Calculated properties

| Formula | Space group | Functional | Result |
|---|---|---|---|
| monoclinic Cr8FeMn3O16 | Cm | r2SCAN+U | band gap pressure coefficient -0.2 meV/GPa; computed band-gap deformation potential dE_g/d ln V 0.04 eV; fractional change in magnetic moment per fractional change in volume 0.23; bulk modulus 189 GPa |
| triclinic Li3AlB2O6 | P-1 | r²SCAN | elastic modulus c45 -6.7 GPa; elastic modulus c46 -0.3 GPa; elastic modulus c56 -16.1 GPa |
| monoclinic Ga2Te2IBr | Cm | r2SCAN+rVV10 | ΔE(VB1–VB2) 0.03 eV |
| tetragonal Cu2KP | I4_1/amd | r2SCAN + spin-orbit coupling | valence-band spin splitting Δv 0.00 meV; spin-splitting coefficient αVB 0.00 eV Å; energy separation of the spin-split conduction bands 0.00 meV; conduction-band spin-splitting coefficient α 0.00 eV Å |
| Fe2P-type Pt2Ge | P-62m | r²SCAN | imaginary part of the dielectric constant due to interband transitions at 0.5 eV 9.6; imaginary part of the dielectric constant due to interband transitions at 0.75 eV 4.6; imaginary part of the dielectric constant due to interband transitions at 1 eV 14; imaginary part of the dielectric constant due to interband transitions at 1.25 eV 22; imaginary part of the dielectric constant due to interband transitions at 1.5 eV 26; imaginary part of the dielectric constant due to interband transitions at 2 eV 30 |
| trigonal PaMgSbO6 | P-31c | r²SCAN | computed band gap Eg 3.25 eV |
| tetragonal Sn2Sr3O7 | I4/mmm | r²SCAN | principal EFG component Vzz at the Sn site -3.69 ×10²¹ V/m²; tin electric field gradient (EFG) asymmetry parameter 0.00 |
| orthorhombic ZnAg2KF5 | Immm | r²SCAN | nearest-neighbour Zn–F distance 1.97 Å; nearest-neighbour Ag–F distance 2.36 Å; nearest-neighbour K–F distance 2.86 Å |